First-principles data

Q: What does BEEF-vdW give for Pt substituting for Pd (next to 6 Ag, 4 Pd and 2 Sn) in Pd3Ag2Sn [C2/m] (1 in 18)?
A: The mean density of states in a window of roughly ±0.4 eV centred on E$_{F}$ is 0.295 states/eV per atom.